Calculated properties

We ran r2SCAN on Al3 Cu1 O6 (#8) and found that its volume is 10 Å³ per atom.

We ran r2SCAN+rVV10 on the (101) surface of Tc2SBr2Cl4 (C2/m) and found that its surface energy is 0.1 J/m².

We ran r2SCAN on Ca2 La2 O5 (#2) and found that its volume is 16 Å³ per atom.

When Mn1 Ta1(102) surface (#129) is calculated with r2SCAN, the surface energy is 2.2 J/m².

When Be1 Ge2 P2 (#119) is calculated with r2SCAN+rVV10, the formation energy is -0.2 eV per atom.

We ran r2SCAN on Al2 Cu1 Mn1 Ru1 (#107) and found that its volume is 13 Å³ per atom.

We ran r2SCAN on Nd2NiPtO6 (P21/c) and found that its shear modulus is 64 GPa and its Young's modulus is 171 GPa.

We ran HSE06 on Mg3MoN4 (P21/m) and found that its calculated band gap is 3.3 eV.

When Cu3 Sn1 (#63) is calculated with r2SCAN, the magnetic moment is 0.0 μB per atom.

When B3 Cu1 Nb5 (#140) is calculated with r2SCAN, the volume is 13 Å³ per atom.

When Ca5 Mn8 O24 Sr3(010) surface (#6) is calculated with r2SCAN (remark: may be polar), the surface energy is 1.3 J/m².

When As2 Cr1 Nb1 (#164) is calculated with r2SCAN, the density is 7.01 g/cm³, the energy above competing phases is 47 meV/atom, the cohesive energy is 4.47 eV/atom and the states at Fermi level is 0.44 per eV per atom.